First-principles data

crystal, symmetry, case, observed, theory, remark, result
NiCu3, Cmmm, -, -, HISS, -, "near-Fermi-level density of states (DOS, window half-width ≈ 0.2 eV) 0.275 states/eV per atom; average Fermi velocity 8.769 10⁵ m/s"
MgHgZnTe3, Cm, -, -, GGA-PBEsol, -, hole effective mass m_h* harmonically averaged over directions 0.178 m₀; G_VRH 15.34 GPa; VRH Young's modulus 41.02 GPa; Poisson's ratio (Voigt–Reuss–Hill average) 0.337; polycrystalline P-wave velocity 3.266 km/s
MgZnO2, "P4/nmm, No. 129", +3% strain applied along the [100] axis, "Mg0.5Zn0.5O (alloy): band gap 4.5 eV (film, metastable solid solution)", HSE, -, calculated band-gap energy 3.83 eV
SrSnP2O8, C2/m, -, -, MACE-MPA-0 (machine-learned potential), -, bulk modulus B 68 GPa
Nb4GeC2Sb, P-6m2, -, -, OFR2, -, "near-Fermi-level density of states (DOS, window half-width ≈ 0.2 eV) 0.519 states/eV per atom"
Ta4WMoAg2, "Amm2, No. 38", -, -, PET-OMAD-S (machine-learned potential), -, ΔE_f 0.15 eV/atom
CuBS2, I-42d, -, -, PET-OMAD-S (machine-learned potential), -, ΔE_f -0.43 eV/atom
Cd2ZnSeTe2, I-4m2, +1.2% shear strain between [001] and [100], -, LDA, without LO-TO splitting, top zone-centre optical mode 191 cm-1